- otherwise H-covered Si(001)-2×1, reaction SiH2Cl2(g) → SiHCl2* + H* (dissociative adsorption; SiHCl2 goes to the Ge atom and H to the Si atom) at the two atoms of one dimer (bare Si and bare Ge), 2.36 nm² cell: ωB97M-V//r²SCAN+rVV10 (remark: r2SCAN+rVV10 missed its lab check on barriers) activation barrier (from the adsorbed state) 0.29 eV, transition-state energy (relative to the separated reactants) -0.15 eV, reverse barrier 2.21 eV, overall barrier (largest rise from any state to a later one) 0.29 eV
- Si(100)-(2×1), with one F on each dimer atom, etch step F2(g) → F (on a further Si and a further Si) + F (on a further Si), with the surface's Si-Si parted (the first reaction of F2 near the Ge-Si back bond of (*Si)GeF3; once the site has reacted with 2 F2; Ge in place of the reacting Si atom), 1.18 nm² cell: RPBE//r²SCAN+rVV10 (remark: r2SCAN+rVV10 missed its lab check on barriers; another bond may react more easily; the saddle may be that of another motion) activation barrier (from the adsorbed state) 0.18 eV, transition-state energy (relative to the separated reactants) 0.32 eV, reverse barrier 4.99 eV, overall barrier (largest rise from any state to a later one) 0.32 eV
- amorphous SiO2 with 4.1 OH per nm², etch step (*O)3SiF + H2O(g) → (*O)2SiF(OH) + *OH (H2O breaking the Si-O back bond), at a site where one Si atom starts bonded to F at 1.58, O at 1.60, O at 1.61, O at 1.64 Å, 1.45 nm² cell: r²SCAN+rVV10 (remark: this method missed its lab check on barriers; a higher saddle may lie on the way; one patch of a glass that a learned potential made; one site of one small amorphous model; the reference surface relaxed to a lower form; the surface is metastable, as it has a lower form) activation barrier (from the adsorbed state) 1.32 eV, transition-state energy (relative to the separated reactants) 0.62 eV, reverse barrier 1.99 eV
- 4H-SiC(0001) surface with each outermost Si atom capped by a single H, reaction Si-H* + BuSH → Si-SBu* + H2 (BuSH = butanethiol), in-plane cell area 0.98 nm²: r²SCAN+rVV10 (remark: this method missed its lab check on barriers; on the hexagonally stacked one of this polytype's two terraces) activation barrier (from the adsorbed state) 2.18 eV, transition-state energy (relative to the separated reactants) 1.81 eV
- amorphous Si3N4 substrate covered with NH2 at 4.3 per nm² and NH at 4.3 per nm², etch step (*N)2(*NH)SiF + H2O(g) → (*N)(*NH)SiF(OH) + *NH (H2O breaking the Si-N back bond (to *N)), at the Si atom initially bonded to one F (1.61 Å) and three N (1.70, 1.78, 1.82 Å), 1.82 Å bond cleaved, 1.16 nm² surface cell: HSE06-D3(BJ)//r²SCAN+rVV10 (remark: r2SCAN+rVV10 missed its lab check on barriers; its edge-sharing tetrahedra may be unusually reactive; one patch of a glass that a learned potential made; one site of one small amorphous model; the surface is metastable, as it has a lower form) activation barrier (from the adsorbed state) 1.43 eV, transition-state energy (relative to the separated reactants) 0.73 eV, reverse barrier 2.68 eV
- HfO2(-111) (monoclinic phase, bare surface), etch step CH2F2(g) → CH2F (on 1 Hf and 1 O) + F (on 1 Hf) (CH2F2 breaking its C-F bond), 1.31 nm² slab cell: HSE06-D3(BJ)//r²SCAN+rVV10 (remark: not checked against measurements) activation barrier (from the adsorbed state) 1.39 eV, transition-state energy (relative to the separated reactants) 0.70 eV, reverse barrier 2.81 eV, overall barrier (largest rise from any state to a later one) 1.39 eV
- hydroxylated α-Al2O3(0001), with 15.3 bridging OH per nm², reaction O-H* + SiH3(NiPr2) → O-SiH3* + HNiPr2 (first ligand exchange), 1.37 nm² cell: r²SCAN+rVV10 (remark: this method missed its lab check on barriers) activation barrier (from the adsorbed state) 0.98 eV, transition-state energy (relative to the separated reactants) 0.32 eV, reverse barrier (from the adsorbed products) 1.54 eV, overall barrier (largest rise from any state to a later one, desorption included) 0.98 eV